With r2SCAN + spin-orbit coupling, we obtain for CaSc2Te4 (P2/m) (remark: The undoped crystal's own electrons and holes change the coefficient by 10 μV/K or more up to 10¹⁸ per cm³ at 300 K, up to 10¹⁹ at 600 K and up to 10²⁰ at 900 K, and the second set's often at heavier doping and lower temperature too. Those values hang on the gap, and on giving electrons and holes the same relaxation time. r2SCAN usually makes a gap too narrow. HSE06 gives these bands a gap of 0.54 eV) an undoped Seebeck coefficient at 300 K of 80 uV/K, an undoped Seebeck coefficient at 600 K of 24 uV/K and an undoped Seebeck coefficient at 900 K of 5 uV/K.
With r2SCAN + spin-orbit coupling, we obtain for CuAu-I In0.5Al0.5As a thermoelectric power of the undoped crystal parallel to the a axis at 600 K of -695 uV/K, a thermoelectric power of the undoped crystal parallel to the a axis at 900 K of -460 uV/K, a S_c (undoped, 600 K) of -585 uV/K and a S_c (undoped, 900 K) of -337 uV/K.
With r2SCAN + spin-orbit coupling, we obtain for LaY2N3 (C2/m) (remark: The undoped crystal's own electrons and holes change the coefficient by 10 μV/K or more up to 10¹⁸ per cm³ at 600 K and up to 10¹⁹ at 900 K, and the second set's often at heavier doping and lower temperature too. Those values, of which some even have their sign reversed, hang on the gap, and on giving electrons and holes the same relaxation time. r2SCAN usually makes a gap too narrow. HSE06 gives these bands a gap of 1.04 eV) an undoped Seebeck coefficient at 300 K of -469 uV/K, an undoped Seebeck coefficient at 600 K of -240 uV/K and an undoped Seebeck coefficient at 900 K of -181 uV/K.
Calculations on Sr4ZrN4 (P-1) with r2SCAN + spin-orbit coupling (remark: The undoped crystal's own electrons and holes change the coefficient by 10 μV/K or more up to 10¹⁸ per cm³ at 900 K, and the second set's often at heavier doping and lower temperature too. Those values hang on the gap, and on giving electrons and holes the same relaxation time. r2SCAN usually makes a gap too narrow. HSE06 gives these bands a gap of 1.76 eV) yield an undoped Seebeck coefficient at 900 K of -626 uV/K.